Computed values

| Formula | Space group | Functional | Result |
|---|---|---|---|
| NaBaVO₄ (sodium barium orthovanadate) | Cmcm, orthorhombic | r²SCAN shifted to the HSE06 gap | n (E ∥ a, λ = 589 nm) 1.83; refractive index along the b axis at 589 nm 1.85; index of refraction for c-polarized light (589 nm) 1.87 |
| SrN2Br2 | C2/m | r²SCAN+rVV10 shifted to the HSE06 gap | index of refraction at 589 nm for light polarized 35° from the c-axis 1.57; refractive index along the b axis at 589 nm 1.60; refractive index at 589 nm for light polarized at 26° to a 1.64 |
| NaHgAsO₄ | Cmcm, orthorhombic | r²SCAN shifted to the HSE06 gap | n (E ∥ a, λ = 589 nm) 1.82; refractive index along the b axis at 589 nm 1.92; index of refraction for c-polarized light (589 nm) 2.00 |
| Er₄O₃Br₄ | Pmm2, orthorhombic | r²SCAN+rVV10 shifted to the HSE06 gap | n (E ∥ a, λ = 589 nm) 2.72; refractive index along the b axis at 589 nm 2.54; index of refraction for c-polarized light (589 nm) 2.44 |